Calculations on Y2In2AlSn3 (Pmmm) with r²SCAN yield a volume of 24.4 Å³/atom.
Calculations on CaNiCu2Ga4 (R-3m) with r²SCAN yield a Cu–Ga nearest-neighbor distance of 2.49 Å, a Ni–Ga nearest-neighbor distance of 2.53 Å and a Ca–Ga nearest-neighbor distance of 3.08 Å.
Calculations on NaLa2NpO6 (P21/c) with r2SCAN+U yield a Np–O nearest-neighbor distance of 2.07 Å, a Na–O nearest-neighbor distance of 2.31 Å and a La–O nearest-neighbor distance of 2.36 Å.
Calculations on MgFeB4 (Cmmm) with r²SCAN yield a 3d-projected electron count per Fe site in the occupied bands of 6.8, an occupied Fe 3d band center relative to the Fermi level of -2.70 eV, a 2p-projected electron count per B site in the occupied bands of 2.8 and an occupied B 2p band center relative to the Fermi level of -4.95 eV.
Calculations on Ti5Sn3Si (P6_3/mcm) with r²SCAN yield an average interband ε₂ between 800 and 2500 nm of 30.
With r²SCAN, we obtain for MgPt2Zn3Si2 (P3m1) a 5d-projected electron count per Pt site in the occupied bands of 9.1, an occupied Pt 5d band center relative to the Fermi level of -5.27 eV, a 3d-projected electron count per Zn site in the occupied bands of 10, an occupied Zn 3d band center relative to the Fermi level of -8.41 eV, a 3p-projected electron count per Si site in the occupied bands of 3.5 and an occupied Si 3p band center relative to the Fermi level of -4.71 eV.
With r2SCAN+rVV10, we obtain for KSbOSe (Cc) a mean Bader basin volume V_Bader of K of 21.4 Å^3, a mean Bader basin volume V_Bader of Sb of 25.3 Å^3, a mean Bader basin volume V_Bader of O of 17.1 Å^3 and a mean Bader basin volume V_Bader of Se of 39.7 Å^3.
Calculations on Ca2MgAl2Si3O12 (P1) with r²SCAN yield a volume of 10.7 Å³/atom.
Calculations on AlB2-type chromium diboride with r²SCAN yield an unscreened plasma frequency of 4.17 eV, an RMS Fermi velocity of 3.75 ×10⁵ m/s, a resistivity–mean free path product (ρλ) of 11.9 ×10⁻¹⁶ Ω m², a smallest principal plasma frequency of 3.71 eV, a largest principal value of ω_p of 4.95 eV and a ρλ product along the best axis of 8.89 ×10⁻¹⁶ Ω m².
Calculations on Bi2SnS4 (C2/m) with r2SCAN+rVV10 yield an energy above the hull (EAH) of 88 meV atom⁻¹, an E_coh per atom of 3.37 eV/atom, a density of 5.80 g/cm^3 and a spin-orbit-corrected formation energy per atom of -0.292 eV/atom.
Calculations on Mg2RhBi (P4/mmm) with r²SCAN yield an electronic density of states at the Fermi level N(E_F) of 0.35 per eV per atom.
Calculations on Hf3Zr3MnSb2 (P-62m) with r²SCAN (remark: metallic, and in good metals electrons carry most of the heat) yield a bulk/shear modulus ratio of 1.77, a longitudinal elastic wave velocity (v_l) of 4.59 km/s, a transverse sound velocity of 2.61 km/s, a mean acoustic wave velocity of 2.90 km/s, a Debye characteristic temperature of 311 K and a lower limit of lattice thermal conductivity of 0.71 W/(m·K).